La₂Ir₃PdAl₄ in P4̄m2, neutral point defect Al_{Pd}, 40-atom supercell by r²SCAN+SOC => electronic density of states near the Fermi level (within about 0.4 eV) 0.607 states/eV per atom
BaLaTi2O5 in P4/mmm by MGGAC => electronic density of states near the Fermi level (within about 0.4 eV) 0.343 states/eV per atom
YCu₄Ga in Cmmm, neutral point defect V_{Cu} (6-fold site), 36-atom supercell by PBEsol => electronic density of states near the Fermi level (within about 0.4 eV) 0.507 states/eV per atom
CaAlF₆ in Fm3̄m, neutral point defect V_{F}, 32-atom supercell by r2SCAN => electronic density of states near the Fermi level (within about 0.4 eV) 0.935 states/eV per atom
Ti₂C (dititanium carbide) in I4₁/amd, point defect Sb_{Ti}, site fraction 1/16 by HSE06 => electronic density of states near the Fermi level (within about 0.4 eV) 0.360 states/eV per atom
Lu₃Pd₄ in R3̄, point defect Cu_{Pd} (site 2 of 3), site fraction 1/16 by rev-vdW-DF2 => electronic density of states near the Fermi level (within about 0.4 eV) 0.498 states/eV per atom
Au₃Cu in Pm3̄m, point defect Pd_{Cu}, site fraction 1/8 by HISS => electronic density of states near the Fermi level (within about 0.4 eV) 0.222 states/eV per atom
Hf₃Co₃Ga in Cmcm, neutral point defect V_{Co} (9-fold site), 42-atom supercell by HSE06 => electronic density of states near the Fermi level (within about 0.4 eV) 0.535 states/eV per atom